Simulation summary

r2SCAN with spin-orbit coupling gives Sb<sub>4</sub>Te<sub>3</sub> (#166) a band gap by r2SCAN with spin-orbit coupling of 0.04 eV.